DFT results

Q: What does GGA-PBEsol give for FeCo2PtNi4 (Pmmm, no. 47) (remark: without LO-TO splitting)?
A: The highest-frequency Γ mode without LO–TO splitting is 278 cm^-1.

Experimentally, unstrained CdSe (sphalerite, F-43m) has a band gap of 1.7 eV (300 K, direct).
Q: What does OFR2 give for zinc-blende CdSe (F-43m, no. 216) (+0.75% strain applied along the [111] axis)?
A: The calculated E_g (direct) is 0.727 eV.

Q: What does AM05 give for Al7N2P5 (I-4m2, no. 119) (lattice fixed to that of Ga7N2P5)?
A: The calculated E_g (direct) is 0.841 eV.

Task: estimate the HISS+SOC result for Zr2PtNi3Si4 (P-4m2, no. 115).
Answer: V/N 13.8 Å³ per atom

Q: What does WC give for ZnMnF6 (P312, no. 149) (remark: doubtful)?
A: The hole effective mass (harmonic mean over directions) is 5.731 mₑ.

Task: estimate the GW (G0W0@PBEsol) result for ordered MgTiIrIn0.5Al0.5 (P-4m2, no. 115) (-1% biaxial strain parallel to (001)).
Answer: strong-absorption onset (α = 10 μm⁻¹) 1.660 eV, R(589 nm) 56.23 %, n at 589 nm 6.084, imaginary part of the refractive index at 589 nm 2.328, n at 193 nm 1.467 and imaginary part of the refractive index at 193 nm 2.460

Q: What does rev-vdW-DF2 give for Mg2CdGeS4 (Cm, no. 8)?
A: The volumetric mass density is 3.946 g cm⁻³, the mean NN distance is 2.563 angstrom, the a is 5.335 angstrom, the unit-cell parameter b is 5.329 angstrom, the cell length c is 10.71 angstrom and the conventional-cell β is 90.11 °.

Task: estimate the r²SCAN result for ordered K0.75Na0.25NbO3 (Im-3m, no. 229) (-2.4% biaxial strain parallel to (111)).
Answer: calculated E_g (direct) 1.996 eV